| compound | symmetry | functional | lightness (L*) | a* | CIE b* | chroma C* |
|---|---|---|---|---|---|---|
| Pt4GdLi | F-43m, no. 216 | DFT-r2SCAN | 83 | -2 | 9 | 9 |
| ZrW2B4 | Immm | DFT-r2SCAN | 80 | -3 | 3 | 5 |
| Ga2Ni2La | P4/nmm, no. 129 | DFT-r2SCAN | 80 | 1 | 9 | 9 |
| Al5Rh6Zr | Cmmm, no. 65 | DFT-r2SCAN | 73 | 2 | 2 | 3 |